Simulation summary

Task: estimate the B3LYP-D4/C-PCM result for the third intermediate in the aqueous cleavage of the Si-N bond of Si(NH2)F2-N(SiH3)2 (a cluster model of silicon nitride) by water (helped by H3PO4) (3 further explicit waters, etchant at 1 mol/L, associative path; at this point: adduct).
Answer: Si-N distance (bond to the leaving group) 1.805 Å

Task: estimate the ωB97X-D3(BJ) result for gaseous Si(NH2)(OMe)3 (name: aminotrimethoxysilane).
Answer: Si-N distance 1.701 Å, Si-O distance (center to ligand) 1.636 Å, smallest N-Si-O angle 106 degrees, largest N-Si-O angle 117 degrees, smallest O-Si-O angle 105 degrees and largest O-Si-O angle 114 degrees

Task: estimate the B3LYP-D4/C-PCM result for the third transition state in the aqueous cleavage of the Si-N bond of SiCl(OH)2-NHSiH3 (a cluster model of nitride with leftover Cl) by H3PO4 (3 further explicit waters, etchant at 1 mol/L, associative path; at this point: Si-N breaks).
Answer: Si-N distance (bond to the leaving group) 2.738 Å and magnitude of the imaginary frequency 84 cm-1

Task: estimate the B3LYP-D4/C-PCM result for the first transition state (TS1) for breaking the Si-N bond of the Si3N4 model cluster Si(NH2)2F-NHSiH3 with OH⁻(aq) (3 further explicit waters, etchant at 1 mol/L, associative path; at this point: Si-O forms).
Answer: Si-N distance (bond to the leaving group) 1.718 Å, magnitude of the imaginary frequency 95 cm-1, Si-O distance (forming bond) 2.679 Å and angle between the forming bond and the bond to the leaving group 84 degrees

Q: What does B3LYP-D4/C-PCM give for the first intermediate formed when aqueous H3PO4 cleaves the Si-N bond of the silicon nitride model cluster Si(NH2)2F-NHSiH3 (3 further explicit waters, etchant at 1 mol/L, associative path; at this point: adduct)?
A: The Si-N distance (bond to the leaving group) is 1.723 Å, the Si-O distance (new bond) is 1.706 Å and the angle between the new bond and the bond to the leaving group is 117 degrees.

Task: estimate the ωB97X-D3(BJ) result for the gas-phase reaction Si(CH3)3(N(CH3)2) + cyclo[NHSiH2NHSiH2] → Si(CH3)3(cyclo[NSiH2NHSiH2]) + HN(CH3)2 (second reactant: a molecular model of a silazane ring of two Si; surface modeled: silicon nitride).
Answer: Si-N distance (reacting bond in the first reactant) 1.74 Å, Si-N Mayer bond order (reacting bond in the first reactant) 1.07 and Hirshfeld charge on the Si in the first reactant 0.41 e

Task: estimate the ωB97X-D3(BJ) result for the reactant complex of the gas-phase reaction Zr(N(CH3)2)4 + cyclo[NHSiH2NHSiH2] → Zr(NHSiH2NHSiH2N(CH3)2)(N(CH3)2)3 (singlet; second reactant: a molecular model of a silazane ring of two Si; surface modeled: silicon nitride).
Answer: Si-N distance (bond that the reaction forms) 1.82 Å and Si-N Mayer bond order (bond that the reaction forms) 0.82

Task: estimate the B3LYP-D4/C-PCM result for the fourth transition state in the aqueous cleavage of the Si-N bond of Si(NHSiH3)F2-NHSiH3 (a cluster model of silicon nitride) by water (helped by H3PO4) (3 further explicit waters, etchant at 1 mol/L, associative path; at this point: Si-O forms).
Answer: Si-N distance (bond to the leaving group) 1.892 Å, magnitude of the imaginary frequency 80 cm-1, Si-O distance (forming bond) 2.964 Å and angle between the forming bond and the bond to the leaving group 97 degrees

Q: What does B3LYP-D4/C-PCM give for the first transition state in the aqueous cleavage of the Si-N bond of Si(NH2)2(OH)-N(SiH3)2 (a cluster model of silicon nitride) by HF2⁻ (3 further explicit waters, etchant at 1 mol/L, associative path; at this point: Si-F forms)?
A: The Si-N distance (bond to the leaving group) is 1.744 Å, the magnitude of the imaginary frequency is 131 cm-1, the Si-F distance (forming bond) is 2.362 Å and the angle between the forming bond and the bond to the leaving group is 175 degrees.

Q: What does B3LYP-D4/C-PCM give for the intermediate in the aqueous cleavage of the Si-N bond of Si(OH)3-NHSiH3 (a cluster model of silicon nitride) by HF with acetic acid (3 further explicit waters, etchant at 1 mol/L, its parts already together, associative path; at this point: adduct)?
A: The Si-N distance (bond to the leaving group) is 1.960 Å, the Si-F distance (new bond) is 1.724 Å and the angle between the new bond and the bond to the leaving group is 179 degrees.

Q: What does B3LYP-D4/C-PCM give for the second transition state in the aqueous cleavage of the Si-N bond of Si(NHSiH3)2F-NHSiH3 (a cluster model of silicon nitride) by water (helped by H2PO4⁻) (3 further explicit waters, etchant at 1 mol/L, associative path; at this point: H transfer)?
A: The Si-N distance (bond to the leaving group) is 1.770 Å and the magnitude of the imaginary frequency is 127 cm-1.

Task: estimate the B3LYP-D4/C-PCM result for the sixth transition state in the aqueous cleavage of the Si-N bond of Si(NH2)2(OH)-NHSiH3 (a cluster model of silicon nitride) by water (helped by H3PO4) (3 further explicit waters, etchant at 1 mol/L, associative path; at this point: H transfer).
Answer: Si-N distance (bond to the leaving group) 1.806 Å and magnitude of the imaginary frequency 668 cm-1